gas-phase reaction BHF2 → BF2 + H / a collision-limit estimate on ωB97M(2)//PBE0-D3(BJ) with Lindemann falloff (remark: not checked against measurements) / log10 of an upper bound on the rate constant in s⁻¹ (300 °C, in 100 Pa of N2): -28.9
the gas-phase reaction CO → C + O / a collision-limit estimate on ωB97M(2)//PBE0-D3(BJ) with Lindemann falloff (remark: not checked against measurements) / log10 of an upper bound on the rate constant in s⁻¹ (300 °C, in 100 Pa of N2): -90.6
the gas-phase reaction Si2Cl6 → SiCl2SiCl3 + Cl / a collision-limit estimate on ωB97M-V//PBE0-D3(BJ) with Lindemann falloff (remark: not checked against measurements) / log10 of an upper bound on the rate constant in s⁻¹ (300 °C, in 100 Pa of N2): -23.2
the gas-phase reaction AlH2F → AlHF + H / a collision-limit estimate on ωB97M(2)//PBE0-D3(BJ) with Lindemann falloff (remark: not checked against measurements) / log10 of an upper bound on the rate constant in s⁻¹ (300 °C, in 100 Pa of N2): -20.1
gas-phase reaction CF4 → CF3 + F / a collision-limit estimate on ωB97M-V//PBE0-D3(BJ) with Lindemann falloff (remark: not checked against measurements) / log10 of an upper bound on the rate constant in s⁻¹ (300 °C, in 100 Pa of N2): -33.5
gas-phase reaction WOCl2 → WCl2 + O / a collision-limit estimate on ωB97M-V//PBE0-D3(BJ) with Lindemann falloff (remark: not checked against measurements; a ground state's spin is unsure) / log10 of an upper bound on the rate constant in s⁻¹ (300 °C, in 100 Pa of N2): -51.0
gas-phase reaction Pt(MeCp)(CH3)3 → Pt(MeCp)(CH3)2 + CH3 / a collision-limit estimate on ωB97M(2)//PBE0-D3(BJ) with Lindemann falloff (remark: not checked against measurements) / log10 of an upper bound on the rate constant in s⁻¹ (300 °C, in 100 Pa of N2): -2.1
the gas-phase reaction AlH(CH3)Cl → AlHCl + CH3 / a collision-limit estimate on PBE0-D3(BJ) with Lindemann falloff (remark: not checked against measurements) / log10 of an upper bound on the rate constant in s⁻¹ (300 °C, in 100 Pa of N2): -13.4
the gas-phase reaction CF3C(O)CCOH → CF3C(O)CCO + H / a collision-limit estimate on PBE0-D3(BJ) with Lindemann falloff (remark: not checked against measurements) / log10 of an upper bound on the rate constant in s⁻¹ (300 °C, in 100 Pa of N2): -7.8
gas-phase reaction WOI → WI + O / a collision-limit estimate on PBE0-D3(BJ) with Lindemann falloff (remark: not checked against measurements) / log10 of an upper bound on the rate constant in s⁻¹ (300 °C, in 100 Pa of N2): -52.7
gas-phase reaction Cu(P(CH3)3)Cp → Cu(P(CH3)3) + Cp / a collision-limit estimate on PBE0-D3(BJ) with Lindemann falloff (remark: not checked against measurements) / log10 of an upper bound on the rate constant in s⁻¹ (300 °C, in 100 Pa of N2): -10.9
gas-phase reaction Al(CH3O)I2 → AlI2 + CH3O / a collision-limit estimate on PBE0-D3(BJ) with Lindemann falloff (remark: not checked against measurements) / log10 of an upper bound on the rate constant in s⁻¹ (300 °C, in 100 Pa of N2): -20.1
gas-phase reaction CH3N(CH3)CHO → CH3N(CH2)CHO + H / a collision-limit estimate on ωB97M-V//PBE0-D3(BJ) with Lindemann falloff (remark: not checked against measurements) / log10 of an upper bound on the rate constant in s⁻¹ (300 °C, in 100 Pa of N2): -18.6
gas-phase reaction Ni(PF3)4 → Ni(PF3)3 + PF3 / a collision-limit estimate on ωB97M(2)//PBE0-D3(BJ) with Lindemann falloff (remark: not checked against measurements) / log10 of an upper bound on the rate constant in s⁻¹ (300 °C, in 100 Pa of N2): 3.6
gas-phase reaction AlH2(dmap) → AlH(dmap) + H, dmap: 1-dimethylamino-2-propoxide / a collision-limit estimate on CCSD(T)//PBE0-D3(BJ) with Lindemann falloff (remark: not checked against measurements) / log10 of an upper bound on the rate constant in s⁻¹ (300 °C, in 100 Pa of N2): -17.1
the gas-phase reaction cyclo[C(CH2CH3)(SiH3)CHCHCHCH] → EtCp + SiH3 / a collision-limit estimate on ωB97M-V//PBE0-D3(BJ) with Lindemann falloff (remark: not checked against measurements) / log10 of an upper bound on the rate constant in s⁻¹ (300 °C, in 100 Pa of N2): -6.5
gas-phase reaction Al(dmap)Cl2 → AlCl2 + dmap, dmap: 1-dimethylamino-2-propoxide / a collision-limit estimate on r2SCAN-D4//PBE0-D3(BJ) with Lindemann falloff (remark: not checked against measurements) / log10 of an upper bound on the rate constant in s⁻¹ (300 °C, in 100 Pa of N2): -29.2
gas-phase reaction Cu(P(CH3)3)Cp → CuCp + P(CH3)3 / a collision-limit estimate on r2SCAN-D4//PBE0-D3(BJ) with Lindemann falloff (remark: not checked against measurements) / log10 of an upper bound on the rate constant in s⁻¹ (300 °C, in 100 Pa of N2): -4.5
gas-phase reaction AlH2Cl → AlH2 + Cl / a collision-limit estimate on r2SCAN-D4//PBE0-D3(BJ) with Lindemann falloff (remark: not checked against measurements) / log10 of an upper bound on the rate constant in s⁻¹ (300 °C, in 100 Pa of N2): -32.1
the gas-phase reaction Ru(cymene)(chd) → Ru(cymene) + chd, chd: 1,3-cyclohexadiene, cymene: p-cymene / a collision-limit estimate on CCSD(T)//PBE0-D3(BJ) with Lindemann falloff (remark: not checked against measurements; the products need a change of spin) / log10 of an upper bound on the rate constant in s⁻¹ (300 °C, in 100 Pa of N2): -13.8
gas-phase reaction tmeda → CH3N(CH3)CH2CH2 + N(CH3)2, tmeda: tetramethylethylenediamine / a collision-limit estimate on PBE0-D3(BJ) with Lindemann falloff (remark: not checked against measurements) / log10 of an upper bound on the rate constant in s⁻¹ (300 °C, in 100 Pa of N2): -6.4
the gas-phase reaction AlHBr2 → AlHBr + Br / a collision-limit estimate on r2SCAN-D4//PBE0-D3(BJ) with Lindemann falloff (remark: not checked against measurements) / log10 of an upper bound on the rate constant in s⁻¹ (300 °C, in 100 Pa of N2): -24.6
gas-phase reaction CH3NHCN → CH3 + NHCN / a collision-limit estimate on CCSD(T)//PBE0-D3(BJ) with Lindemann falloff (remark: not checked against measurements; the program warned about an electronic state) / log10 of an upper bound on the rate constant in s⁻¹ (300 °C, in 100 Pa of N2): -11.9
gas-phase reaction SiI3CH3 → CH3 + SiI3 / a collision-limit estimate on ωB97M-V//PBE0-D3(BJ) with Lindemann falloff (remark: not checked against measurements) / log10 of an upper bound on the rate constant in s⁻¹ (300 °C, in 100 Pa of N2): -14.3
gas-phase reaction Ir(EtCp)(CO)2 → Ir(EtCp)(CO) + CO / a collision-limit estimate on ωB97M(2)//PBE0-D3(BJ) with Lindemann falloff (remark: not checked against measurements; a ground state's spin is unsure; the products need a change of spin) / log10 of an upper bound on the rate constant in s⁻¹ (300 °C, in 100 Pa of N2): -8.0
gas-phase reaction cyclo[CH(SiI3)CHCHCHCH] → Cp + SiI3 / a collision-limit estimate on r2SCAN-D4//PBE0-D3(BJ) with Lindemann falloff (remark: not checked against measurements) / log10 of an upper bound on the rate constant in s⁻¹ (300 °C, in 100 Pa of N2): -2.4
the gas-phase reaction ZrCp2Cl2 → ZrCpCl2 + Cp / a collision-limit estimate on ωB97M(2)//PBE0-D3(BJ) with Lindemann falloff (remark: not checked against measurements) / log10 of an upper bound on the rate constant in s⁻¹ (300 °C, in 100 Pa of N2): -13.9
gas-phase reaction WOBr4 → WOBr3 + Br / a collision-limit estimate on ωB97M-V//PBE0-D3(BJ) with Lindemann falloff (remark: not checked against measurements) / log10 of an upper bound on the rate constant in s⁻¹ (300 °C, in 100 Pa of N2): -0.5
the gas-phase reaction CH3C(O)NCH2 → CH3CO + CH2N / a collision-limit estimate on ωB97M-V//PBE0-D3(BJ) with Lindemann falloff (remark: not checked against measurements) / log10 of an upper bound on the rate constant in s⁻¹ (300 °C, in 100 Pa of N2): -9.2
gas-phase reaction HMe-amd → CH3NHC(CH3)N + CH3, HMe-amd: N,N'-dimethylacetamidine / a collision-limit estimate on ωB97M-V//PBE0-D3(BJ) with Lindemann falloff (remark: not checked against measurements) / log10 of an upper bound on the rate constant in s⁻¹ (300 °C, in 100 Pa of N2): -10.5
gas-phase reaction CH2CCCCH2 → CH2CCCCH + H / a collision-limit estimate on PBE0-D3(BJ) with Lindemann falloff (remark: not checked against measurements) / log10 of an upper bound on the rate constant in s⁻¹ (300 °C, in 100 Pa of N2): -13.3
the gas-phase reaction MoBr3 → MoBr2 + Br / a collision-limit estimate on ωB97M(2)//PBE0-D3(BJ) with Lindemann falloff (remark: not checked against measurements) / log10 of an upper bound on the rate constant in s⁻¹ (300 °C, in 100 Pa of N2): -16.1